Compound, Space group, Theory, Result
Au4 Mg2 Pd1 Zn1, "P4/mmm, #123", r²SCAN, mean Bader basin volume (Mg) 5.5 Å³; mean Bader basin volume (Pd) 18.1 Å³; mean Bader basin volume (Au) 22.6 Å³; mean Bader basin volume (Zn) 12.6 Å³
Co1 Gd4 I5, "P-1, #2", r2SCAN+rVV10, mean Bader basin volume (Gd) 20.3 Å³; mean Bader basin volume (Co) 29.0 Å³; mean Bader basin volume (I) 45.2 Å³